Simulation summary

| crystal | case | theory | N–N distance at the transition state (breaking bond) [Å] | magnitude of the imaginary vibrational wavenumber at the saddle point, slab kept rigid [cm⁻¹] | net QTAIM charge on the adsorbate in the transition state [e] | zero-point energy contribution to the forward activation barrier [eV] |
|---|---|---|---|---|---|---|
| elementary step NH$_2$NH* + * → NH$_2$* + NH* on Ru(10-11) | - | rev-vdW-DF2 | 1.94 | 460 | -0.54 | -0.12 |
| reaction N2* → 2 N* on Al-terminated θ-CuAl2(001) | - | rev-vdW-DF2 | 2.01 | 359 | -3.25 | -0.04 |
| (CH3)2NNH2(a) → N(CH3)2(a) + NH2(a), TiN(100), N/Ti termination | - | rev-vdW-DF2 | 1.82 | 532 | -0.25 | -0.10 |
| elementary step CH$_3$N(CH)NH$_2$* + * → CH$_3$NCH* + NH$_2$* on Co(0001) | - | rev-vdW-DF2 | 1.87 | 450 | -0.54 | -0.09 |
| surface reaction N$_2$H$_4$(ads) → 2 NH$_2$(ads) on Mo(110) with 1.7 preadsorbed Cp ligands per nm² | slab area 1.75 × 10⁻¹⁴ cm² per cell | rev-vdW-DF2 | 1.75 | 566 | -0.24 | -0.10 |